DFT results

compound & symmetry & functional & remark & result & experiment \\
\hline
body-centered cubic titanium & - & PET-OMat-S (machine-learned potential) & doubtful: the cell is unstable against strain in DFT & shear modulus (VRH average) 13.35 GPa; polycrystalline Young's modulus (Hill) 38.23 GPa & shear modulus = 15.3 GPa (β (bcc), 1273 K, average computed from measured single-crystal constants); Ti (P63/mmc): Young's modulus = 106 GPa (tensile) \\
Pb2MgSe3 & P-3m1 & DFT-PBE & - & shear modulus (VRH average) 26.11 GPa; polycrystalline Young's modulus (Hill) 66.92 GPa; C11 79.49 GPa; C12 33.83 GPa; C13 37.62 GPa & - \\